{"compound": "clean Cu(100)", "system": "ordered monolayer of the thiol C11H24S (R-SH → RS* + ½ H2, R = undecyl)", "method": "optB88-vdW on rev-vdW-DF2 geometries", "remark": "not checked against measurements; without the metal adatoms that real thiolates bind; a small difference, which magnifies errors", "reaction energy per added molecule (on going from 3.94 to 4.51 per nm², negative if favourable) [eV]": -2.2, "reaction energy per added molecule (on going from 4.51 to 5.26 per nm², negative if favourable) [eV]": -3.0}
{"compound": "amorphous HfO2 with 6.7 OH per nm²", "system": "inhibitor layer of butylamine (bound by BuNH2 + OH* → C4H10N* + H2O), 1.19 nm² cell", "method": "optB88-vdW//r²SCAN+rVV10", "remark": "r2SCAN+rVV10 missed its lab check on layers' densities and losses; one patch of a glass that a learned potential made", "reaction energy per added molecule (from 0 to 0.8 per nm²) [eV]": 0.23, "reaction energy per added molecule (from 0.8 to 1.7 per nm²) [eV]": 0.30, "reaction energy per added molecule (from 1.7 to 2.5 per nm²) [eV]": 0.16, "reaction energy per added molecule (from 2.5 to 3.3 per nm²) [eV]": 0.34}
{"compound": "a-Al2O3 (7.2 OH/nm²)", "system": "inhibitor layer of butylamine (bound by BuNH2 + OH* → C4H10N* + H2O), slab cell with a surface area of 1.11 nm²", "method": "HSE06-D3(BJ)//r²SCAN+rVV10", "remark": "r2SCAN+rVV10 missed its lab check on layers' densities and losses; one patch of a glass that a learned potential made; some protons have moved; the full layer is unfavourable at 200 °C and 100 Pa; the slab has a lower form", "reaction energy per added molecule (from 2.7 to 3.6 per nm²) [eV]": 0.20, "reaction energy per added molecule (from 3.6 to 4.5 per nm²) [eV]": 0.53}
{"compound": "bare W(110)", "system": "inhibitor layer of methoxytrimethylsilane (bound by SiMe3(OMe) → SiC4H11O* + ½ H2), 1.48 nm² cell", "method": "RPBE//r²SCAN+rVV10", "remark": "r2SCAN+rVV10 missed its lab check on layers' densities and losses", "reaction energy per added molecule (from 0 to 0.7 per nm²) [eV]": 0.36, "reaction energy per added molecule (from 0.7 to 1.3 per nm²) [eV]": 0.46}